Simulation summary

* gaseous NiCl2(C2H4), name: dichloro(ethylene)nickel: ωB97X-D3(BJ) Ni–Cl distance (center to ligand) 2.122 Å, Ni–C distance (center to ligand) 2.359 Å, C2H4-Ni-Cl angle 100 degrees, chlorine–nickel–chlorine angle 159 degrees